Ti3MoRu3Co (P4mm) by CHGNet 0.3.0 (machine-learned potential) -> bulk modulus 192 GPa
MgLa2Zn3Al4 (P-4m2) by PET-OMAD-S (machine-learned potential) -> bulk modulus 65 GPa
Hg2Cd2S3Te (P4mm) by MACE-MPA-0 (machine-learned potential) -> bulk modulus 49 GPa
Nb2Fe7 (Fmmm) by PET-OMat-S (machine-learned potential) -> bulk modulus 153 GPa